Simulation summary

compound & space group & case & functional & remark & result \\
\hline
trigonal nickel disulfide & P$\bar{3}$m1 & - & rev-vdW-DF2 & - & DOS within ~0.2 eV of E$_F$ 0.463 states/eV per atom; average band velocity magnitude at E$_F$ 4.376 10⁵ m/s; Hill shear modulus 37.48 GPa; Young's modulus (Voigt–Reuss–Hill average) 95.29 GPa; C$_{11}$ 202.5 GPa; C$_{12}$ 65.64 GPa \\
tetragonal AlCuCo$_2$ & P4/mmm & - & DFT-PBEsol & - & DOS within ~0.2 eV of E$_F$ 1.153 states/eV per atom; average band velocity magnitude at E$_F$ 2.056 10⁵ m/s; spin polarization ratio near the Fermi energy -70.98 %; largest local spin magnetic moment μ$_{spin}$ 0.976 μB \\
cubic GaIn$_3$O & Pm$\bar{3}$m & using the Y$_3$GaO cell parameters & DFT (LDA) & - & DOS within ~0.2 eV of E$_F$ 0.545 states/eV per atom \\
orthorhombic AlGaZn$_2$La & Imm2 & -0.5% equibiaxial strain in (001) & DFT-PBEsol & - & DOS within ~0.2 eV of E$_F$ 0.281 states/eV per atom; E$_{strain}$ 0.404 meV/atom; mean in-plane stress σ$_∥$ (positive = tensile) -0.565 GPa \\
monoclinic CdAsI & P2$_1$/m & - & r2SCAN+D3(BJ) & - & DOS within ~0.2 eV of E$_F$ 0.176 states/eV per atom; Hill shear modulus 7.27 GPa; Young's modulus (Voigt–Reuss–Hill average) 19.51 GPa; Voigt-Reuss-Hill Poisson ratio ν$_{VRH}$ 0.342 \\
rhombohedral Al$_2$PtEu & R3m & - & PBEsol+SOC & doubtful & DOS within ~0.2 eV of E$_F$ 1.623 states/eV per atom \\
Sc2Ti6N & Fm-3m & - & optB86b-vdW & - & DOS within ~0.2 eV of E$_F$ 1.273 states/eV per atom \\
tetragonal Al$_2$PtTi & P4/mmm & - & DFT-r2SCAN & - & DOS within ~0.2 eV of E$_F$ 0.337 states/eV per atom; average band velocity magnitude at E$_F$ 4.414 10⁵ m/s; Hill shear modulus 66.56 GPa; Young's modulus (Voigt–Reuss–Hill average) 174.3 GPa; C$_{11}$ 215.6 GPa; C$_{12}$ 107.9 GPa \\
orthorhombic AgTl$_2$Sb & Amm2 & - & DFT-r2SCAN & - & DOS within ~0.2 eV of E$_F$ 0.300 states/eV per atom \\
orthorhombic Fe$_2$La$_3$Ge$_2$ & Immm & - & r2SCAN+rVV10 & - & DOS within ~0.2 eV of E$_F$ 0.749 states/eV per atom \\
monoclinic Cu$_3$Ni$_2$Ru & Pm & +2% biaxial strain in (010), no Poisson relaxation & HSEsol & - & DOS within ~0.2 eV of E$_F$ 0.505 states/eV per atom \\
BaLaS2Br & P4/nmm & - & TASK & - & DOS within ~0.2 eV of E$_F$ 0.160 states/eV per atom \\
Ta3W2Nb3 & Imm2 & at 4 GPa & DFT (LDA) & - & DOS within ~0.2 eV of E$_F$ 1.037 states/eV per atom \\
tetragonal CuMgSTe & P4/mmm & at a pressure of 3 GPa & AM05 & - & DOS within ~0.2 eV of E$_F$ 0.394 states/eV per atom; average band velocity magnitude at E$_F$ 5.572 10⁵ m/s \\
tetragonal IrBa$_2$O$_4$ & I4/mmm & -1% equibiaxial strain in (001) & DFT-PBEsol & - & DOS within ~0.2 eV of E$_F$ 0.503 states/eV per atom; E$_{strain}$ 3.026 meV/atom; mean in-plane stress σ$_∥$ (positive = tensile) -3.318 GPa \\
B2 cobalt monosilicide & - & -0.8% strain applied along the [001] axis & GW (G₀W₀@PBEsol) & - & DOS within ~0.2 eV of E$_F$ 0.845 states/eV per atom; spin polarization ratio near the Fermi energy -60.00 % \\
YTa4Mn5 & P4/mmm & - & DFT-r2SCAN & - & DOS within ~0.2 eV of E$_F$ 0.632 states/eV per atom; spin polarization ratio near the Fermi energy -43.55 %; largest local spin magnetic moment μ$_{spin}$ 2.647 μB \\
Ca3CuN2O & P4/mmm & - & DFT-HSE06 & - & DOS within ~0.2 eV of E$_F$ 0.388 states/eV per atom; Hill shear modulus 46.14 GPa; Young's modulus (Voigt–Reuss–Hill average) 119.3 GPa; C$_{11}$ 130.7 GPa; C$_{12}$ 86.07 GPa; C$_{13}$ 51.03 GPa \\
V3GeSi5 & I4mm & on the lattice of W3GeSi5 & r2SCAN+rVV10 & - & DOS within ~0.2 eV of E$_F$ 0.414 states/eV per atom \\
tetragonal Ni$_4$Pt$_3$Mn & P4/mmm & -1% equibiaxial strain in (001) & HSE12s & not the ground state & DOS within ~0.2 eV of E$_F$ 0.305 states/eV per atom; spin polarization ratio near the Fermi energy -34.68 %; largest local spin magnetic moment μ$_{spin}$ 4.076 μB \\
CaNiO2 & P4/mmm & - & rMS-RPBEl & - & DOS within ~0.2 eV of E$_F$ 0.479 states/eV per atom; average band velocity magnitude at E$_F$ 1.996 10⁵ m/s; spin polarization ratio near the Fermi energy -53.16 %; largest local spin magnetic moment μ$_{spin}$ 0.183 μB \\
tetragonal Cu$_5$AgP & P4/mmm & -1.2% equibiaxial strain in (100) & DFT-PBEsol & - & DOS within ~0.2 eV of E$_F$ 0.329 states/eV per atom; E$_{strain}$ 2.306 meV/atom; mean in-plane stress σ$_∥$ (positive = tensile) -2.363 GPa \\
cubic Mg$_2$Ca$_6$N & Fm$\bar{3}$m & - & AM05 & - & DOS within ~0.2 eV of E$_F$ 0.882 states/eV per atom \\
WZnAl2 & Pmm2 & - & MS-PBEl & - & DOS within ~0.2 eV of E$_F$ 0.419 states/eV per atom; average band velocity magnitude at E$_F$ 4.718 10⁵ m/s; energy per atom referenced to the I4/mmm structure 92.13 meV/atom \\